First-principles data

r2SCAN+U+rVV10 predicts that Zn2V4O9 in P1 has a density of 5.30 g/cm³.

DFT (r2SCAN) predicts that Zr3IrS in Cmcm has a density of 8.37 g/cm³, an energy above competing phases of 10 meV/atom, a cohesive energy of 6.62 eV/atom and a states at Fermi level of 0.39 per eV per atom.

optB86b-vdW predicts that zirconium molybdate (ZrMo2O8) in P-3m1 has a density of 3.86 g/cm³ and an energy above competing phases of 22 meV/atom. Experimentally, ZrMo2O8 (monoclinic, C2/c) has a density of 4.771 g/cm³ (powder, X-ray density, X-ray diffraction).

r2SCAN+rVV10 gives BaGe3 in P63/mmc a density of 5.78 g/cm³, an energy above competing phases of 65 meV/atom, a cohesive energy of 4.02 eV/atom and a states at Fermi level of 0.33 per eV per atom.

DFT (r2SCAN) predicts that Zr4SiN2 in Cmcm has a density of 6.50 g/cm³, an energy above competing phases of 67 meV/atom, a cohesive energy of 6.71 eV/atom and a states at Fermi level of 0.42 per eV per atom.

DFT (r2SCAN) gives CsCa(CO3)F in P-62m a density of 3.70 g/cm³, an energy above competing phases of -28 meV/atom and a cohesive energy of 5.44 eV/atom.

DFT (r2SCAN) gives Sc4V23NiGe24 in C2 a density of 6.71 g/cm³, an energy above competing phases of 17 meV/atom, a cohesive energy of 4.71 eV/atom and a states at Fermi level of 0.31 per eV per atom.

r2SCAN+rVV10 predicts that barium squarate (BaC4O4) in I4/mcm has a density of 3.35 g/cm³, an energy above competing phases of 327 meV/atom and a cohesive energy of 6.23 eV/atom.

optB86b-vdW predicts that MgGeP2 in I-42d has a density of 2.97 g/cm³ and an energy above competing phases of 21 meV/atom. As measured, MgGeP2 (sphalerite, F-43m) has a density of 2.92 g/cm³ (298 K, X-ray).

DFT (r2SCAN) gives Fe31Pd32P in I4/mmm a density of 9.78 g/cm³, an energy above competing phases of 26 meV/atom, a cohesive energy of 4.48 eV/atom and a states at Fermi level of 0.54 per eV per atom.

DFT (r2SCAN) gives TiGeSi in C2/c a density of 5.52 g/cm³, an energy above competing phases of 96 meV/atom, a cohesive energy of 4.85 eV/atom and a states at Fermi level of 0.36 per eV per atom.

DFT (r2SCAN) gives La3Ni4Ga4 in I-43m a density of 7.41 g/cm³, an energy above competing phases of 23 meV/atom, a cohesive energy of 4.37 eV/atom and a states at Fermi level of 0.57 per eV per atom.

DFT (r2SCAN) predicts that cadmium silicon phosphide chalcopyrite has a density of 3.96 g/cm³, an energy above competing phases of -114 meV/atom and a cohesive energy of 3.42 eV/atom. Experimentally, CdSiP2 (I-42d) has a density of 4 g/cm³ (chalcopyrite).

DFT (r2SCAN) predicts that Ni2As in P-62m has a density of 8.70 g/cm³, an energy above competing phases of 38 meV/atom, a cohesive energy of 4.27 eV/atom and a states at Fermi level of 0.68 per eV per atom.

DFT (r2SCAN) gives antiperovskite manganese nickel nitride a density of 6.75 g/cm³, an energy above competing phases of 53 meV/atom, a cohesive energy of 4.19 eV/atom and a states at Fermi level of 0.56 per eV per atom.

r2SCAN+rVV10 gives magnesium tetraboride (MgB4) in Pnma a density of 2.54 g/cm³, an energy above competing phases of -1 meV/atom and a cohesive energy of 5.56 eV/atom. Experiment gives MgB4 (Pnma) a density of 2.495 g/cm³ (pycnometry).